Computed values

[r²SCAN+rVV10] amorphous SiO2 with 4.1 OH per nm², reaction (O)2AlCl* + H2O → (O)2Al(OH)* + HCl (co-reactant's ligand exchange; following O-H* + AlCl3 → O-AlCl2* + HCl and then O-H* + O-AlCl2* → (O)2AlCl* + HCl; the grafted Al is bonded to two O and one OH of the surface), 1.45 nm² cell (remark: this method missed its lab check on barriers; a lower path may exist; no saddle was found; one patch of a glass that a learned potential made): E_act (adsorbed reactants → TS) = 1.93 eV, effective activation barrier E_eff (maximum height of any state above any preceding state, desorption included) = 1.93 eV